Computed values

pyrite-type silicon diphosphide / revPBE+D3 / energy of formation -0.3 eV per atom
hexagonal erbium disilicide / vdW-DF3-opt2 / energy of formation -0.5 eV per atom
rock-salt rubidium bromide / PBEsol / energy of formation -1.7 eV per atom [experiment: formation enthalpy -2.02 eV/atom (298 K)]
monoclinic CuNb3O8 [#14] / RPBE / energy of formation -2.2 eV per atom